Calculated properties

According to DFT-PBEsol, antipolar orthorhombic (Pbca) ZrO2 with Ce on 12.5% of the cation sites, with the dopants clustered on neighbouring sites (variable-cell relaxation to zero stress, Zr28Ce4O64 supercell) has a shortest edge of the pseudocubic cell of 5.080 Å, a middle edge of the pseudocubic cell of 5.124 Å and a longest edge of the pseudocubic cell of 5.278 Å. At the HISS + one-dimensional multiphonon theory with HSE06 coupling level, the tellurium–vacancy pair (V_Si–Te_Si) in Si (total magnetization (μB): 1 for q = +1, 2 for q = 0) (remark: the spin is unsure; the carrier changes its orbital on the way; from an extrapolated curve; other routes probably dominate; such values missed their lab check badly, and real capture can be far faster) shows a direct multiphonon capture cross-section at 300 K (electron capture at charge +1) of 6.3e-18 cm². According to a mean-field microkinetic model on r2SCAN+rVV10//rev-vdW-DF2 (worse than guessing on published processes), plasma-free ALD of Ru metal on Ru(0001) by successive pulses of Ru3(CO)12, NH3 and H2 (doses: 10 Pa for 2 s then 100 Pa for 10 s then 100 Pa for 10 s, with 5 s purges) (remark: this model missed its lab check; the model has no sink for the precursor's carbon, so any that stays limits growth; self-limited growth; not yet steady) has a net Ru growth per cycle (100 °C) of 0.24 atoms/nm². According to HSE06 ΔSCF on r2SCAN+rVV10 geometries, a C atom (in C4H13N2Zr; bonded to 3 H and N; C-N 1.45 Å; one of 3 alike) of the adsorbed product of the step O-Zr(NMe2)3* → O-ZrH(NMe2)2* + MeN=CH2 (earlier: Zr(NMe2)4 binds at O-H and loses NMe2 as HNMe2) on α-cristobalite SiO2(101) with 4.9 single silanols per nm² (coverage 0.61 per nm²) (remark: its lab check passed, but had no case like this; the product may have lower forms) has a core-level C 1s binding energy (from the vacuum level of the adsorbate-free surface, calibrated to one measured line) of 290.88 eV. According to r2SCAN+rVV10, a SrTiO3-based perovskite alloy with 1 Y on the Ti sublattice and 1 F on the O sublattice per 4 formula units (most favorable arrangement found, cell and ions relaxed, space group P1, referred to pseudo-cubic axes a ≤ b ≤ c) (remark: not checked against measurements) has a lattice constant a of 3.938 Å, a lattice constant b of 4.003 Å, a lattice constant c of 4.058 Å, a volume per formula unit of 63.98 Å³, a mean bond angle at the anions that join octahedra of 162.7 degrees and a largest deviation of a cell angle from 90° of 0.3 degrees. According to HSE06 on r2SCAN geometries, an In atom (bonded to 5 O; 3.42 Å from the defect) at an O vacancy (charge +2; the missing O was bonded to 3 In; nearest metals In at 1.7 Å, In at 2.3 Å, In at 2.4 Å, In at 3.1 Å and In at 3.3 Å) in amorphous In-Ga-Zn oxide (In:Ga:Zn = 10:1:1) (remark: such values missed their lab check, which had only other elements; a learned potential made the glass; includes a lasting rearrangement of the glass) has a quadrupole coupling C_Q of ¹¹⁵In of 139 MHz. According to B3LYP-D4/C-PCM, the intermediate in the aqueous cleavage of the Zn-O bond of Zn(OH)(H2O)2-OGa(OH)2(H2O) (a cluster model of an oxide of In, Ga, Zn or Sn, such as IGZO or ITO) by H3PO4 (3 further explicit waters, etchant at 1 mol/L, a path on which the metal first binds the new group; at this point: with the bond whole and a new group other than water on the metal) has a Zn-O distance (bond to the leaving group) of 2.064 Å. According to DFT-HSE06, Zn on In's site next to a vacancy of In in bixbyite In2O3 [Ia-3] (charge -1, spin 1/2, on the In site with 6 O at a mean 2.18 Å and the In site with 6 O at a mean 2.19 Å, about C1 symmetry, nucleus: Zn with 5 O at 2.04 to 2.17 Å, part of the defect, 2.73 Å from the atom with the most spin) has a quadrupole coupling eQVzz/h of ⁶⁷Zn of 17.0 MHz, a field-gradient asymmetry η of 0.14, a net spin on the atom (in its Voronoi cell) of 0.001 electrons, a net s spin on the atom (in its PAW sphere) of -0.001 electrons and a net d spin on the atom (in its PAW sphere) of 0.001 electrons. At the scalar-relativistic Hartree-Fock level, an isolated system of one neutral iron atom and one neutral technetium atom (lowest-energy electronic solution found, vs. two non-interacting atoms) (remark: not checked against measurements) shows an interaction energy (0.25 Å apart) of 11334.7 eV, an interaction energy (0.3 Å apart) of 7327.2 eV, an interaction energy (0.35 Å apart) of 4904.8 eV, an interaction energy (0.4 Å apart) of 3420.5 eV, an interaction energy (0.45 Å apart) of 2442.4 eV and an interaction energy (0.5 Å apart) of 1787.8 eV. At the a collision-limit estimate on CCSD(T)//PBE0-D3(BJ) level, the gas-phase reaction Sn(OMe)2 → Sn(OMe) + OMe (remark: not checked against measurements) shows a log10 of an upper bound on the high-pressure rate constant in s⁻¹ (200 °C) of -19.8, a log10 of an upper bound on the high-pressure rate constant in s⁻¹ (300 °C) of -13.1 and a log10 of an upper bound on the high-pressure rate constant in s⁻¹ (400 °C) of -8.5. At the DFT-r2SCAN level, a Zn atom (bonded to 4 O; 3.88 Å from the defect) at interstitial H (charge -1; as H on metal; nearest metals Zn at 1.6 Å, Zn at 2.7 Å, Zn at 2.8 Å, Zn at 3.0 Å and Zn at 3.2 Å) in amorphous oxide of Ga and Zn in the atomic ratio 1:5 (remark: such values missed their lab check; a learned potential made the glass; usually not the lowest form at this charge; includes a lasting rearrangement of the glass) shows a quadrupole coupling C_Q of ⁶⁷Zn of 15.5 MHz and a field-gradient asymmetry η of 0.50. According to rev-vdW-DF2//r2SCAN+rVV10, ZrCp(NMe2)3 adsorbed on Ge(100)-(2×1), with one Cl on each dimer atom (coverage 0.78 per nm², reacted: split into ZrC9H17N2Cl (with Cl from the surface, unbound) and C2H6N (on Ge), 1 Zr-N bond opened) (remark: not checked against measurements; other products may be lower) has a reactive adsorption energy from the gas (negative if exothermic) of -1.37 eV. According to DD-PBE0 on HSE06 geometries, titanium incorporated on the hafnium sublattice in monoclinic HfO2 (charge -2, spin 1, about C1 symmetry, nucleus: O with 3 Hf at 2.09 to 2.21 Å and 1 Ti at 2.26 Å, 2.26 Å from the atom with the most spin) has an isotropic ¹⁷O hyperfine coupling a of 1.25 MHz, an axial ¹⁷O hyperfine coupling b (A∥ = a + 2b) of -1.26 MHz, a quadrupole coupling eQVzz/h of ¹⁷O of 0.37 MHz and a net spin on the atom (in its Voronoi cell) of 0.039 electrons. According to B2GP-PLYP-D3(BJ)//ωB97X-D3(BJ), gaseous W(O)H (name: hydridooxotungsten) (remark: not checked against measurements) has a vertical ionization energy of 8.23 eV, an adiabatic ionization energy of 7.75 eV and a vertical electron affinity of 1.35 eV. According to r2SCAN on PBEsol geometries, random substitution of platinum by aluminum in cubic AlPt [P213] (12% of Pt sites, equivalent to 6.2 per 100 total lattice sites) has a density of states at the Fermi level of 0.23 states/(eV atom). According to DFT-PBEsol, randomly placed interstitial N atoms in TiSi2 [Fddd] (6.2 per 100 lattice sites) has a shortest distance from N to the nearest N of 2.63 Å, a shortest distance from N to the nearest Ti of 1.90 Å, a shortest distance from N to the nearest Si of 1.70 Å, a shortest distance from Ti to the nearest Ti of 2.97 Å, a shortest distance from Ti to the nearest Si of 2.42 Å and a shortest distance from Si to the nearest Si of 2.35 Å. At the r2SCAN-D4//ωB97X-D3(BJ) level, gaseous CoF4⁺ (septet, cation of: cobalt tetrafluoride) (remark: the quintet is spin-contaminated, so the true gap may differ much; a ground state's spin is unsure) shows an electronic energy of the quintet relative to the septet of 0.14 eV. According to ωB97M-V//PBE0-D3(BJ), gaseous Mo(CO)3 has a ground-state spin multiplicity of 1. At the PBE0-D3(BJ)//ωB97X-D3(BJ) level, an intermediate of the gas-phase oxidative addition RhCl(CO)2 + H2 → RhH2Cl(CO)2 (singlet, with both the old and the new bonds) (remark: not checked against measurements) shows an enthalpy at 298 K relative to the separated reactants of -42.6 kJ/mol. At the ωB97X-D3(BJ) level, the transition state of the gas-phase abstraction Ru(EtCp)2 + H → Ru(cyclo[C(CH2CH2)CHCHCHCH])(EtCp) + H2 (on the doublet surface) shows a C-H distance (breaking bond) of 1.39 Å, a C-H Mayer bond order (breaking bond) of 0.44, a H-H distance (forming bond) of 0.93 Å and a H-H Mayer bond order (forming bond) of 0.55. According to rev-vdW-DF2, gaseous Ta2Cl10 in the saturated vapor over solid Ta2Cl10 (molecular solid, space group: C2/m, formula units per primitive cell: 3) (remark: this method missed its lab check on differences between like compounds; melting and decomposition are ignored; this functional's sublimation energies depend on the pseudopotentials) has a mole fraction (at the temperature where the vapor pressure is 1 Torr) of 0.00011. At the PBE0-D3(BJ) level, the gas-phase reaction PMe3 + NH3 → PMe2(NH2) + CH4 (remark: not checked against measurements) shows a reaction enthalpy at 298 K of -18.9 kJ/mol and a reaction entropy at 298 K and 1 bar of 6 J/(mol K). At the r2SCAN-D4//ωB97X-D3(BJ) level, dissociative electron ionisation of isolated Y(NH2)2 (products: Y(NH2), NH2⁺, 2 e⁻) (remark: not checked against measurements) shows a thermochemical threshold energy at 0 K of 14.99 eV. According to ωB97X-D3(BJ), the initial complex formed between RhCl3 and CH3OH in the gas phase before protolytic cleavage to Rh(CH3O)Cl2 and HCl (spin multiplicity 1) has a Rh-Cl distance (bond that the reaction breaks) of 2.19 Å, a Rh-Cl Mayer bond order (bond that the reaction breaks) of 1.01, a H-O distance (bond that the reaction breaks) of 0.97 Å, a H-O Mayer bond order (bond that the reaction breaks) of 0.92, a Rh-O distance (bond that the reaction forms) of 2.14 Å and a Rh-O Mayer bond order (bond that the reaction forms) of 0.32.